Calculated properties

According to r²SCAN, Ca4Ir7As6 (space group Im-3m) has a rigidity modulus of 77 GPa and a Young's modulus of elasticity of 196 GPa.

According to r²SCAN, the (110) surface of Ca2As2O7 (space group Fd-3m) has a surface formation energy of 1.02 J/m².

At the r²SCANh level, BiSb31O48 (space group P1, No. 1) shows a formation energy from the elements of -1.38 eV per atom.

According to r²SCAN, the (010) Li23N8H surface (space group Pmn21, No. 31) has a surface formation energy of 0.76 J/m².